DFT results

crystal & symmetry & theory & result \\
\hline
Sn3(BF4)F5 & P21/c & HSE & theoretical direct band gap 5.44 eV; theoretical fundamental gap including spin–orbit effects 5.37 eV; theoretical minimum direct band gap with spin-orbit coupling 5.41 eV \\
trigonal CdMnPoO6 & P-31c & HSE & theoretical direct band gap 2.56 eV; theoretical fundamental gap including spin–orbit effects 2.57 eV \\
triclinic Pb3Fe2F12 & P-1 & HSE & theoretical direct band gap 4.43 eV; theoretical fundamental gap including spin–orbit effects 4.37 eV \\
AcSeCl & Pnma & HSE & theoretical direct band gap 2.50 eV; theoretical fundamental gap including spin–orbit effects 2.38 eV; theoretical minimum direct band gap with spin-orbit coupling 2.38 eV \\
monoclinic C10H12Br4O & P21 & HSE & theoretical direct band gap 4.60 eV; theoretical fundamental gap including spin–orbit effects 4.44 eV \\
scheelite-type yttrium orthoarsenate & - & HSE & theoretical direct band gap 6.14 eV; theoretical fundamental gap including spin–orbit effects 6.14 eV \\
tetragonal K2VBr4F2 & I4/mmm & HSE & theoretical direct band gap 2.50 eV \\
monoclinic CsPN2 & C2/c & HSE & theoretical direct band gap 4.71 eV; theoretical fundamental gap including spin–orbit effects 4.72 eV \\
SrZnOS & Cmcm & HSE & theoretical direct band gap 3.63 eV; theoretical fundamental gap including spin–orbit effects 3.63 eV \\
rhombohedral K3PbIrO6 & R-3c & HSE & theoretical direct band gap 1.67 eV \\
cubic Cs2TlGaCl6 & Fm-3m & HSE & theoretical direct band gap 3.97 eV; theoretical fundamental gap including spin–orbit effects 3.14 eV; theoretical minimum direct band gap with spin-orbit coupling 3.88 eV \\
cubic Ba4As2S & Fd-3m & HSE & theoretical direct band gap 1.50 eV; theoretical fundamental gap including spin–orbit effects 1.47 eV \\
CsKO & R3m & r²SCAN+rVV10 & theoretical direct band gap 2.27 eV \\
orthorhombic Mg2NiO3 & Immm & GW (G0W0@r²SCAN) & theoretical direct band gap 5.23 eV; theoretical fundamental gap including spin–orbit effects 5.12 eV; QP weight at the VBM 0.68; quasi-particle pole strength at the conduction band bottom 0.68 \\
trigonal scandium tellurate & P321 & HSE & theoretical direct band gap 5.07 eV; theoretical fundamental gap including spin–orbit effects 4.97 eV; theoretical minimum direct band gap with spin-orbit coupling 5.07 eV \\
triclinic Y3CuO6 & P-1 & HSE & theoretical direct band gap 2.51 eV; theoretical fundamental gap including spin–orbit effects 2.26 eV \\
monoclinic Rb2CdPaSe4 & P2/m & HSE & theoretical direct band gap 2.12 eV \\
orthorhombic BaCaMgSb2 & Cmc21 & HSE & theoretical direct band gap 1.05 eV; theoretical fundamental gap including spin–orbit effects 0.64 eV; theoretical minimum direct band gap with spin-orbit coupling 0.96 eV \\
monoclinic BaMn2Fe4O11 & Cc & HSE & theoretical direct band gap 2.54 eV \\
ZnMnTi2O6 & R3 & HSE & theoretical direct band gap 3.43 eV \\
C11H16N4O5 & P21 & HSE & theoretical direct band gap 5.40 eV; theoretical fundamental gap including spin–orbit effects 5.20 eV \\
NaGaPH & P3m1 & HSE & theoretical direct band gap 3.14 eV; theoretical fundamental gap including spin–orbit effects 2.60 eV \\
tetragonal KSrNpO4 & I4mm & r²SCAN+U & theoretical direct band gap 2.05 eV; theoretical fundamental gap including spin–orbit effects 1.78 eV \\
KLiMn(CO3)(PO4) & P21 & HSE & theoretical direct band gap 3.70 eV \\